Within r2SCAN with spin–orbit coupling, electron carriers in cubic caesium hexachlorogermanate (Cs2GeCl6) [Fm-3m] is found to have a thermoelectric power (TEP) at 300 K with doping of 1e+18 per cubic centimetre of -432 uV/K, a thermoelectric power (TEP) at 300 K with doping of 1e+19 per cubic centimetre of -239 uV/K, a thermoelectric power (TEP) at 300 K with doping of 1e+20 per cubic centimetre of -85 uV/K and a thermoelectric power (TEP) at 300 K with doping of 1e+21 per cubic centimetre of -20 uV/K.